Simulation summary

Ar segregated at the Σ5 (310)[001] symmetric tilt grain boundary in bcc Mo, substitutional at the most compressed Mo site, one solute per 0.78 nm² by r2SCAN (remark: this method missed its lab check) → segregation energy ΔE_seg from a bulk Mo substitutional site (negative if bound) -0.30 eV